- α-cristobalite SiO2 (101) with 4.9 Q3 silanols per nm², one impact of a neutral 50 eV Ar atom, normal-incidence trajectory, lateral offset 0.60 Å from H (0.1 Å above top) and 1.31 Å from O (0.3 Å below top), T = 0 K, evaluated when the force on the projectile is greatest: r2SCAN meta-GGA (remark: not checked against measurements; one trajectory, not a mean) relative potential energy (reference: substrate at rest, projectile far from the surface) 27.18 eV